Simulation summary

YSc2Au6 (C2/m); r2SCAN; interband ε2 (3 eV): 12; interband ε2 (5 eV): 11
BaRhSn3 (I4mm); r2SCAN; interband ε2 (0.5 eV): 52; interband ε2 (0.75 eV): 48; interband ε2 (1 eV): 57; interband ε2 (1.25 eV): 30; interband ε2 (1.5 eV): 17; interband ε2 (2 eV): 14